Q: What does BEEF-vdW give for Au substituting for Ni in Co5NiS8 (F-43m) (1 in 4)?
A: The substitution energy E_sub is 1.28 eV.

Task: estimate the DFT-PBEsol result for Sb substituting for Mn in Na2PbMnCl6 (R3) (1 in 4).
Answer: total magnetic moment per cell 16 μB and largest local spin magnetic moment μ_spin 4.427 μB

Q: What does r2SCAN-L give for Pt substituting for Cu in ZrCuGe (P4/nmm) (1 in 8)?
A: The DOS near E_F (about ±0.4 eV) is 0.400 states/eV per atom.

Task: estimate the DFT-r2SCAN result for Ba2 Cu2 O1 S3 (Fmmm).
Answer: density 4.803 g/cm3, mean nearest-neighbor separation 2.415 Å, a 8.605 Å, b-axis length 9.037 Å, unit-cell parameter c 9.140 Å and mean bond length at the O site for 2-fold coordination 1.980 Å

Task: estimate the DFT-r2SCAN result for TiMn2Ga5 intermetallic (I4/mmm).
Answer: formation energy -0.32 eV per atom

Task: estimate the DFT-PBEsol result for the (11-20) surface of Al1 N2 Si1 Ti4 (P-6m2) (4.4 Å thin film).
Answer: calculated E_gap 0.00 eV

Task: estimate the DFT-HSE06 result for the (110) surface of ordered Hf0.5Ti0.5Te2 (Imma) (8.3 Å thin film) (remark: doubtful).
Answer: electron affinity 4.98 eV

Q: What does DFT-r2SCAN give for the (110) surface of cadmium tin telluride (CdSn4Te5) (I4) (20.9 Å thin film)?
A: The ionization potential (IP) is 4.38 eV.

Task: estimate the DFT-PBEsol result for the (010) surface of potassium cadmium tin phosphide (K2Cd3SnP4) (Cm) (4.3 Å thin film).
Answer: ionization potential (IP) 3.40 eV

Task: estimate the vdW-DF2 result for Te_As (site 1 of 2) in As3 P2 Sb1 Sc6 (P-1) (1 of 9 replaced).
Answer: DOS near E_F (about ±0.4 eV) 0.179 states/eV per atom

Q: What does PET-OMat-S (machine-learned potential) give for Ta3W2Mo3 intermetallic (Immm)?
A: The formation energy is -0.16 eV per atom.

Task: estimate the HSEsol result for the (11-20) surface of titanium ruthenium antimonide (Ti2Ru3Sb2) (R3m) (4.4 Å thin film).
Answer: calculated E_gap 0.58 eV